{"compound": "Ni2Zr3Si4", "space_group": "C2/m", "system": "V(Si)^× center (3-fold site), 27-atom supercell", "method": "rMS-RPBEl", "density of states within about 0.4 eV of the Fermi energy [states/eV per atom]": 0.490}
{"compound": "MgIrCoAl", "space_group": "F-43m", "system": "(110) surface, 8.4 Å film", "method": "PBEsol+DMFT", "largest long-lived d-shell local moment in the paramagnetic state [μB]": 1.077, "largest instantaneous d-shell magnetic moment [μB]": 1.559, "quasiparticle mass renormalization": 2.905}
{"compound": "Al5ScN6", "space_group": "P-4m2", "system": "V(N)^× center (site 2 of 3), vs. pure elements, 48 atoms/cell", "method": "hybrid DFT (HSE06)", "remark": "doubtful: it includes the strain energy of another functional's geometry", "E_f [eV]": 5.82}
{"compound": "FeSc5", "space_group": "P-1", "method": "DFT (PBEsol)", "cell volume per atom [Å^3/atom]": 20.7}
{"compound": "Li2MgIn", "space_group": "Fm-3m", "method": "HSE12s+SOC", "calculated band gap [eV]": 0.00}
{"compound": "AlCu4", "system": "(110) thin film, approx. thickness: 12 Å, orientation: {210} (parent cubic basis)", "method": "HISS", "calculated band gap [eV]": 0.00}
{"compound": "SnGe2Si3N8", "space_group": "R3m", "system": "Pb substituting for Ge (4-fold site), 1 in 4", "method": "DFT (r2SCAN)", "cell parameter a [Å]": 5.802, "lattice constant c [Å]": 14.34, "average bond length at the dopant site (4 nearest neighbors) [Å]": 2.098, "change in average atomic volume [%]": 3.883}
{"compound": "Zn2Pt3Ti2(0001) surface", "space_group": "R-3m", "system": "13.2 Å thick layer", "method": "hybrid DFT (HSE06)", "calculated band gap [eV]": 0.00}